First-principles data

wurtzite AlN, pair made of O at the N position and Si at the Al position (ON–SiAl), charge +1, spin 1/2, about Cs symmetry, nucleus: Al with 1 O at 1.82 Å and 3 N at 1.86 to 1.89 Å, 3.35 Å from the atom with the most spin, mean of 2 alike
functional: DD-PBE0 on HSE06 geometries
remark: this charge is never the stable one; the isotropic part lacks core polarization
²⁷Al isotropic hyperfine coupling constant: -4.36 MHz
²⁷Al anisotropic hyperfine constant b (A∥ = a + 2b): 0.88 MHz

corundum (Al₂O₃), Ir at the Al position (IrAl), charge +2, spin 1, about C1 symmetry, nucleus: Al with 6 O at 1.81 to 2.04 Å, 2.89 Å from the atom with the most spin
functional: HSE06 hybrid DFT
remark: the isotropic part lacks core polarization
²⁷Al isotropic hyperfine coupling constant: 7.08 MHz
²⁷Al anisotropic hyperfine constant b (A∥ = a + 2b): 1.17 MHz